Simulation summary

Bi2(CO3)3 (I213), neutral Bi vacancy, Bi-rich | r2SCAN | formation energy before relaxation 9.33 eV | ΔM_net 1 μB